First-principles data

Compound; Space group; Case; Theory; Remark; CBM effective mass [mₑ]
Y3BiO4Se2; Amm2; +1% biaxial strain in the (010) plane, other dimensions held; DFT-LDA; doubtful; 0.98
BaSrHfZrO6; P2/m; -; GGA-PBE; doubtful: the result may have an error that comes from the set-up or the analysis; 0.52